PET-MAD-S 1.6 (machine-learned potential) gives KHg2F5 (No. 71) a volume of 15.5 Å³ per atom.
DFT (PBEsol) predicts that Hf5AlRh4 (No. 123) (at p = 3 GPa) has a volume of 16.8 Å³ per atom.
PET-OMAD-S (machine-learned potential) gives Ga5Sb2AsTe3 (No. 25) (remark: without LO-TO splitting) a top optical phonon of 247 cm⁻¹.
HSE06@PBE gives Mg2SiGeO6 (No. 1) (under uniaxial strain of +1.5% in the [001] direction, other dimensions fixed) a theoretical smallest direct gap of 2.501 eV.